r2SCAN+rVV10 gives Sr<sub>3</sub>P<sub>2</sub>S<sub>8</sub> (R-3c) an electrons per atom (filled shells, P 3p) of 2.8, an electrons per atom (filled shells, S 3p) of 4.9 and a band centre from the valence band top (filled shells, S 3p) of -1.90 eV.
DFT-r2SCAN predicts that CrFe<sub>2</sub>Pt<sub>8</sub> (C2/m) has a resistivity times mean free path along worst axis of 18.5 ×10⁻¹⁶ Ω m² and a spin polarisation of current of 14 %.
r2SCAN+U+rVV10 gives FePdBr<sub>5</sub> (C2/c) a hole mass (along b) of 1.3 m_e, a hole mass (along [101]) of 3.0 m_e and a hole mass (at 3° from [10−1]) of 4.9 m_e.
DFT-r2SCAN gives La<sub>2</sub>ScAu<sub>4</sub>Al<sub>3</sub> (P-4m2) a unscreened plasma energy of free electrons of 3.29 eV, a least unscreened plasma energy over polarisations of 2.21 eV, a lowest plasmon of 11.91 eV, a plasmonic quality −ε1/ε2 at 633 nm of 0.28, a sunlight absorbed by an opaque piece of 41 % and a daylight through a 10 nm film of 29 %.
DFT-r2SCAN predicts that YHfPt (Pnma) has a volume of 22.6 Å³/atom.
DFT-r2SCAN predicts that LaAlUO<sub>6</sub> (P-31c) has an electron effective mass of 39.00 m_e.
DFT-r2SCAN predicts that Sc<sub>2</sub>NbRu<sub>5</sub>B<sub>2</sub> (P4/mbm) has an interband ε2 (3 eV) of 27 and an interband ε2 (5 eV) of 13.
DFT-r2SCAN gives YScPdGa (Amm2) a width of hyperbolic range of 0.00 eV and a mean interband ε2 from 800 to 2500 nm of 36.
DFT-r2SCAN gives AgMg<sub>2</sub>WO<sub>6</sub> (P1) a site moments (Ag) of 0.40 μB.
r2SCAN+U+rVV10 gives CaPbMnCl<sub>6</sub> (P-31c) a nearest neighbours (Mn–Cl) of 2.54 Å, a nearest neighbours (Ca–Cl) of 2.72 Å and a nearest neighbours (Pb–Cl) of 2.89 Å.
DFT-HSE06 gives Y2CTe (P63/mmc) a calculated band gap with spin-orbit coupling of 0.00 eV.
DFT-r2SCAN gives Sr<sub>2</sub>Ag<sub>5</sub>Zn<sub>4</sub> (Fmmm) a formation energy of -0.20 eV/atom.
DFT-r2SCAN gives Ir2CuSn4 (R-3m) a mean Bader charge (Ir) of -1.29 e, a mean Bader charge (Cu) of -0.06 e and a mean Bader charge (Sn) of 0.66 e.
DFT-HSE06 predicts that Ca<sub>2</sub>Ta<sub>2</sub>VO<sub>8</sub> (C2/c) has a calculated least direct gap of 2.74 eV and a calculated band gap with spin-orbit coupling of 2.68 eV.
DFT-r2SCAN gives Ba<sub>4</sub>IrAg<sub>2</sub> (C2/m) (remark: metallic, and in good metals electrons carry most of the heat) a bulk over shear modulus of 1.99, a longitudinal sound speed of 2.48 km/s, a transverse sound speed of 1.36 km/s, a mean sound speed of 1.52 km/s, a Debye temperature of 133 K and a minimum lattice thermal conductivity of 0.25 W/(m K).
DFT-r2SCAN predicts that La<sub>2</sub>GaAl<sub>2</sub> (C2/m) has a field gradient Vzz (Ga) of -1.27 ×10²¹ V/m², a field gradient's asymmetry (Ga) of 0.28, a quadrupole coupling size (Ga) of 5.25 MHz and a highest NQR line (Ga) of 2.66 MHz.